First-principles data

According to DFT-r2SCAN, SrPbHfTiO6 in Pmm2 (remark: doubtful: it includes the strain energy of another functional's geometry) has an enthalpy of mixing ΔH_mix from the P4mm end members Pb₂HfTiO₆ and Sr₂HfTiO₆ of 3.242 meV per atom.